Calculated properties

r2SCAN meta-GGA gives AgZn2InS4 (I-42m) a frequency of the strongest IR mode of 246 1/cm, an integrated molar absorption coefficient of the strongest IR band of 773 km/mol, a total infrared intensity of 2139 km/mol and a highest longitudinal-optic (LO) polar mode frequency of 356 1/cm.
r2SCAN meta-GGA gives half-Heusler AlLiGe a frequency of the strongest IR mode of 299 1/cm, an integrated molar absorption coefficient of the strongest IR band of 898 km/mol, a total infrared intensity of 989 km/mol and a highest longitudinal-optic (LO) polar mode frequency of 354 1/cm.
r2SCAN meta-GGA predicts that Ba₂PO₃N (Pnma) has a frequency of the strongest IR mode of 891 1/cm, an integrated molar absorption coefficient of the strongest IR band of 955 km/mol, a total infrared intensity of 5230 km/mol and a highest longitudinal-optic (LO) polar mode frequency of 1110 1/cm.
r2SCAN meta-GGA predicts that Ca3Ga2O6 (I4/mmm) has a frequency of the strongest IR mode of 312 1/cm, an integrated molar absorption coefficient of the strongest IR band of 2190 km/mol, a total infrared intensity of 7546 km/mol and a highest longitudinal-optic (LO) polar mode frequency of 768 1/cm.
r2SCAN meta-GGA predicts that KCdN₃O₆ (R3) has a frequency of the strongest IR mode of 1297 1/cm, an integrated molar absorption coefficient of the strongest IR band of 1509 km/mol, a total infrared intensity of 3198 km/mol and a highest longitudinal-optic (LO) polar mode frequency of 1396 1/cm.
r2SCAN meta-GGA predicts that Sm₃GaO₆ (samarium gallium oxide) (Cmc2₁) has a frequency of the strongest IR mode of 312 1/cm, an integrated molar absorption coefficient of the strongest IR band of 1441 km/mol, a total infrared intensity of 7506 km/mol and a highest longitudinal-optic (LO) polar mode frequency of 668 1/cm.
r²SCAN+rVV10 and r²SCAN gives PdN₂F₂ (C2/m) a frequency of the strongest IR mode of 443 1/cm, an integrated molar absorption coefficient of the strongest IR band of 482 km/mol, a total infrared intensity of 568 km/mol and a highest longitudinal-optic (LO) polar mode frequency of 547 1/cm.
r²SCAN and HSE06 predicts that IrSrTeO₆ (P312) has a frequency of the strongest IR mode of 477 1/cm, an integrated molar absorption coefficient of the strongest IR band of 3140 km/mol, a total infrared intensity of 5082 km/mol and a highest longitudinal-optic (LO) polar mode frequency of 689 1/cm.
r²SCAN+rVV10 and r²SCAN gives Mo₂TeSe₃ (P3m1) a frequency of the strongest IR mode of 267 1/cm, an integrated molar absorption coefficient of the strongest IR band of 168 km/mol, a total infrared intensity of 293 km/mol and a highest longitudinal-optic (LO) polar mode frequency of 349 1/cm.
r²SCAN+U and HSE06 gives monoclinic FeAsO4 (P21/c) a frequency of the strongest IR mode of 835 1/cm, an integrated molar absorption coefficient of the strongest IR band of 982 km/mol, a total infrared intensity of 5205 km/mol and a highest longitudinal-optic (LO) polar mode frequency of 990 1/cm.
r2SCAN meta-GGA predicts that RhAsTe (P2₁3) has a frequency of the strongest IR mode of 245 1/cm, an integrated molar absorption coefficient of the strongest IR band of 685 km/mol, a total infrared intensity of 840 km/mol and a highest longitudinal-optic (LO) polar mode frequency of 264 1/cm.
r²SCAN+U and HSE06 predicts that MgCoF₆ (magnesium cobalt fluoride) (R-3) has a frequency of the strongest IR mode of 634 1/cm, an integrated molar absorption coefficient of the strongest IR band of 985 km/mol, a total infrared intensity of 2499 km/mol and a highest longitudinal-optic (LO) polar mode frequency of 727 1/cm.
r²SCAN+U and HSE06 gives K6Co2O5 (P42/mnm) a frequency of the strongest IR mode of 590 1/cm, an integrated molar absorption coefficient of the strongest IR band of 1488 km/mol, a total infrared intensity of 5085 km/mol and a highest longitudinal-optic (LO) polar mode frequency of 684 1/cm.
r²SCAN+U and HSE06 gives MnVF5·2H2O (Imma) a frequency of the strongest IR mode of 3638 1/cm, an integrated molar absorption coefficient of the strongest IR band of 1865 km/mol, a total infrared intensity of 6804 km/mol and a highest longitudinal-optic (LO) polar mode frequency of 3680 1/cm.
r2SCAN meta-GGA gives magnesium ultraphosphate (P2₁/c) a frequency of the strongest IR mode of 927 1/cm, an integrated molar absorption coefficient of the strongest IR band of 1916 km/mol, a total infrared intensity of 11391 km/mol and a highest longitudinal-optic (LO) polar mode frequency of 1424 1/cm.
r2SCAN meta-GGA predicts that sodium bifluoride (R-3m) has a frequency of the strongest IR mode of 1425 1/cm, an integrated molar absorption coefficient of the strongest IR band of 4020 km/mol, a total infrared intensity of 4664 km/mol and a highest longitudinal-optic (LO) polar mode frequency of 2123 1/cm.
r2SCAN meta-GGA gives Bi₂W₃O₁₆Te₂ (C2/c) a frequency of the strongest IR mode of 691 1/cm, an integrated molar absorption coefficient of the strongest IR band of 2459 km/mol, a total infrared intensity of 33268 km/mol and a highest longitudinal-optic (LO) polar mode frequency of 968 1/cm.
r2SCAN meta-GGA predicts that Ga₃AlN₄ (gallium aluminum nitride) (P-43m) has a frequency of the strongest IR mode of 572 1/cm, an integrated molar absorption coefficient of the strongest IR band of 5584 km/mol, a total infrared intensity of 7366 km/mol and a highest longitudinal-optic (LO) polar mode frequency of 792 1/cm.
r²SCAN and HSE06 gives AgPdF₄ (silver palladium fluoride) (C2/m) a frequency of the strongest IR mode of 523 1/cm, an integrated molar absorption coefficient of the strongest IR band of 722 km/mol, a total infrared intensity of 1391 km/mol and a highest longitudinal-optic (LO) polar mode frequency of 593 1/cm.
r2SCAN meta-GGA gives CaTi2O5 (Cmcm) a frequency of the strongest IR mode of 409 1/cm, an integrated molar absorption coefficient of the strongest IR band of 1959 km/mol, a total infrared intensity of 7363 km/mol and a highest longitudinal-optic (LO) polar mode frequency of 1046 1/cm.
r²SCAN+U and HSE06 predicts that La3MnGa5O14 (P321) has a frequency of the strongest IR mode of 619 1/cm, an integrated molar absorption coefficient of the strongest IR band of 1592 km/mol, a total infrared intensity of 16799 km/mol and a highest longitudinal-optic (LO) polar mode frequency of 763 1/cm.
r2SCAN meta-GGA gives La₂SrS₂F₄ (I4/mmm) a frequency of the strongest IR mode of 190 1/cm, an integrated molar absorption coefficient of the strongest IR band of 1822 km/mol, a total infrared intensity of 3402 km/mol and a highest longitudinal-optic (LO) polar mode frequency of 393 1/cm.
r2SCAN meta-GGA gives sodium yttrium oxide (C2/c) a frequency of the strongest IR mode of 291 1/cm, an integrated molar absorption coefficient of the strongest IR band of 696 km/mol, a total infrared intensity of 2675 km/mol and a highest longitudinal-optic (LO) polar mode frequency of 601 1/cm.
r2SCAN meta-GGA gives barium tetragermanate (P321) a frequency of the strongest IR mode of 559 1/cm, an integrated molar absorption coefficient of the strongest IR band of 1473 km/mol, a total infrared intensity of 8813 km/mol and a highest longitudinal-optic (LO) polar mode frequency of 901 1/cm.
r²SCAN+rVV10 and r²SCAN predicts that TeS (P1) has a frequency of the strongest IR mode of 168 1/cm, an integrated molar absorption coefficient of the strongest IR band of 60.2 km/mol, a total infrared intensity of 296 km/mol and a highest longitudinal-optic (LO) polar mode frequency of 422 1/cm.
r²SCAN+U and HSE06 predicts that Ba2Fe2O5 (Imma) has a frequency of the strongest IR mode of 216 1/cm, an integrated molar absorption coefficient of the strongest IR band of 1655 km/mol, a total infrared intensity of 8290 km/mol and a highest longitudinal-optic (LO) polar mode frequency of 810 1/cm.
r2SCAN meta-GGA gives HoSF (P4/nmm) a frequency of the strongest IR mode of 198 1/cm, an integrated molar absorption coefficient of the strongest IR band of 537 km/mol, a total infrared intensity of 1212 km/mol and a highest longitudinal-optic (LO) polar mode frequency of 430 1/cm.
r²SCAN+rVV10 and r²SCAN gives C₂H₉Ag₂N₂S₃Sb (Pc) a frequency of the strongest IR mode of 2370 1/cm, an integrated molar absorption coefficient of the strongest IR band of 3288 km/mol, a total infrared intensity of 10104 km/mol and a highest longitudinal-optic (LO) polar mode frequency of 3431 1/cm.
r²SCAN+rVV10 and r²SCAN gives BaSrMgP₂ (barium strontium magnesium phosphide) (Cmc2₁) a frequency of the strongest IR mode of 301 1/cm, an integrated molar absorption coefficient of the strongest IR band of 498 km/mol, a total infrared intensity of 2605 km/mol and a highest longitudinal-optic (LO) polar mode frequency of 350 1/cm.
r²SCAN+rVV10 and PBEsol+U predicts that MnGeS4 (C2/m) has a frequency of the strongest IR mode of 266 1/cm, an integrated molar absorption coefficient of the strongest IR band of 1060 km/mol, a total infrared intensity of 2949 km/mol and a highest longitudinal-optic (LO) polar mode frequency of 390 1/cm.
r²SCAN+rVV10 and r²SCAN gives Cd(OH)Cl (P63mc) a frequency of the strongest IR mode of 725 1/cm, an integrated molar absorption coefficient of the strongest IR band of 454 km/mol, a total infrared intensity of 1328 km/mol and a highest longitudinal-optic (LO) polar mode frequency of 3717 1/cm.
r²SCAN+rVV10 and r²SCAN predicts that GaAlSb2 (I-42d) has a frequency of the strongest IR mode of 315 1/cm, an integrated molar absorption coefficient of the strongest IR band of 299 km/mol, a total infrared intensity of 611 km/mol and a highest longitudinal-optic (LO) polar mode frequency of 324 1/cm.